Calculated properties

According to HSE06 (partly with r2SCAN force constants) + T-matrix and Boltzmann transport, Sb_In in zinc blende indium phosphide in F-43m (charge +1, 1 unpaired electron, no free-carrier scattering, 1e20 defects/cm³) (remark: the same calculation in r2SCAN missed its lab check on dopants that give free carriers; the defect's scattering is probably a little low; leaves out scattering by the defect's spin or reorientation; from a small supercell, whose images affect the defect strongly) has a lattice thermal conductivity at 300 K with a boundary scattering length of 20 nm of 3.84 W/mK, a lattice thermal conductivity at 300 K with a boundary scattering length of 100 nm of 8.04 W/mK and a lattice thermal conductivity at 300 K with a boundary scattering length of 1000 nm of 13.8 W/mK. According to r2SCAN+rVV10//rev-vdW-DF2, CH₂CHCH₂(ads) → CH₂CHCH(ads) + H(ads) on Si-terminated RhSi(011) (MnP type, axes b < a < c) (remark: the same calculation in rev-vdW-DF2 missed its lab check) has an ETS − EIS, with the adsorbed reactant as initial state of 0.99 eV. According to HSE06 on r2SCAN geometries, an O atom (bonded to 1 In, 1 Ga and 1 Zn; 2.50 Å from the defect) at an O vacancy (charge 0; the missing O was bonded to 1 In and 2 Ga; nearest metals In at 1.6 Å, Ga at 1.6 Å, Ga at 2.5 Å, Ga at 3.3 Å and Ga at 3.6 Å) in InGaZnO₄ (amorphous, low density, 4.75 g/cm³) (remark: such values missed their lab check; a learned potential made the glass; includes a lasting rearrangement of the glass) has an oxygen-17 quadrupolar coupling C_Q of 5.84 MHz. According to HSE06 ΔSCF on r2SCAN geometries, Zr_Mg in B1 magnesium oxide (charge +2, atom: O with 1 Zr at 2.09 Å and 5 Mg at 2.16 to 2.17 Å, 2.1 Å from the defect) (remark: such values missed their lab check) has a ΔBE(O 1s) vs. defect-free bulk of 1.53 eV. According to PBE0-D3(BJ)/SMD//B3LYP-D4, the aqueous oxidation of the Si-Si bond of Si(AsH2)(SiH3)(OH)-SiH3 (a cluster model of silicon with arsenic) by HO2⁻ (3 further explicit waters, etchant at 1 mol/L, multistep oxidation) (remark: this method missed its lab check) has a maximum Gibbs energy rise from the reactants or any minimum to a later transition state at 25 °C of 42.2 kJ mol⁻¹ and a log10 of the Eyring rate constant per bond (s⁻¹) at 25 °C and 1 M etchant of 5.4. At the r2SCAN on HSE06 geometries level, the As_Si-V_Si complex in 4H-silicon carbide (4H polytype, charge -1, spin 1, on the quasi-cubic site of Si and the quasi-cubic site of Si, about C1 symmetry, nucleus: Si with 4 C at 1.83 to 1.90 Å, 1.83 Å from the atom with the most spin, the higher in isotropic coupling's size of 2 such) (remark: the isotropic part lacks core polarization) shows an isotropic hyperfine constant a(²⁹Si) of 16.3 MHz and a ²⁹Si dipolar hyperfine coupling T (A∥ = a_iso + 2T) of 0.16 MHz. At the ωB97M-V/SMD//B3LYP-D4 level, the second transition state in the aqueous cleavage of the Si-N bond of SiH2(NH2)-NHSiH3 (a cluster model of hydrogen-rich nitride or polysilazane) by water (helped by H3PO4) (3 further explicit waters, etchant at 1 mol/L, associative path; at this point: 2 H transfers) shows a WBI of the Si–N bond to the leaving group of 0.67, a q_IAO(central Si) of 1.24 e and a leaving-nitrogen IAO charge of -1.07 e. According to r2SCAN + Landauer transport, the bcc Mo Σ5 (310)[001] symmetrical tilt grain boundary containing F (interstitial, 1.27 solute atoms per nm²) (remark: this method missed its lab check on pure metals' clean boundaries) has an impurity-induced excess boundary resistance (resistance × area) of 0.133 fΩ m², an area-normalized resistance of 0.799 fΩ m², a mean electron reflectance of 49.5 % and an area-normalised Landauer conductance, G/A of 0.6196 ×10¹⁵ S/m². According to r2SCAN + T-matrix and Boltzmann transport, interstitial Ni in monoclinic HfO2 in P21/c (charge +2, no free-carrier scattering, 1e20 defects/cm³) (remark: this method missed its lab check on dopants that give free carriers; the defect's scattering is probably a little low; the host's anharmonic force constants fit less well than usual) has a defect contribution to the mean phonon scattering rate at 1.5 THz of 3.3 ns⁻¹, a defect contribution to the mean phonon scattering rate at 2 THz of 8.2 ns⁻¹, a defect contribution to the mean phonon scattering rate at 3 THz of 42 ns⁻¹, a defect contribution to the mean phonon scattering rate at 4 THz of 73 ns⁻¹, a defect contribution to the mean phonon scattering rate at 6 THz of 110 ns⁻¹ and a defect contribution to the mean phonon scattering rate at 8 THz of 93 ns⁻¹. According to PBE0-D3(BJ)/SMD//B3LYP-D4 with no outer waters, the aqueous conversion of [Ce(SO4)2(OH)(H2O)3]⁻ (distorted dodecahedral, singlet, ligand bound by 4 sulfuryl O) to [Ce(SO4)2(OH)(H2O)3]⁻ (pentagonal bipyramidal, singlet, ligand bound by 3 sulfuryl O) (ligand, in any protonation state: sulfate) (remark: not checked against measurements) has a standard free energy change ΔG° at 25 °C of 4.4 kJ mol⁻¹. According to scalar-relativistic r2SCAN, a free pair of neutral lithium and silver atoms (lowest electronic state found, classical scattering by the repulsive part of the potential, Li striking Ag at rest, by laboratory energy) (remark: not checked against measurements) has a stopping cross section due to elastic nuclear collisions at 106 eV of 24.4 eV Å², a stopping cross section due to elastic nuclear collisions at 319 eV of 38.1 eV Å², a stopping cross section due to elastic nuclear collisions at 1064 eV of 55.1 eV Å² and a stopping cross section due to elastic nuclear collisions at 3193 eV of 66.2 eV Å². At the DFT (LDA) level, Si-doped polar orthorhombic Hf₀.₅Zr₀.₅O₂ (Pca2₁) with Si on 6.25% of cation sites ((001) film at -2% biaxial strain, one quasi-random Hf15Zr15Si2O64 cell, uniform polarization reversal with oxygen crossing the cation planes, through Pbcm) (remark: the same calculation in r2SCAN+rVV10 missed its lab check; real films switch at far lower fields) shows a forward-switching intrinsic Ec, from the steepest gradient of the energy–polarization path of 21.2 MV/cm and an ideal coercive field from the steepest point of the switching energy profile, backward of 21.5 MV/cm.